Ge2MnSe4 (#166), 3 GPa; rVV10; mean atomic volume: 21.7 Å³ per atom
TlNiMg4 (#97); r²SCAN; DOS within ~0.2 eV of E_F: 0.373 states/eV per atom
In2Au2MgCa (#164), cell parameters taken from SrMgAu2In2; r²SCAN; DOS within ~0.2 eV of E_F: 0.348 states/eV per atom
MoTi3N4 (#187); GGA-PBEsol; bulk modulus B: 306 GPa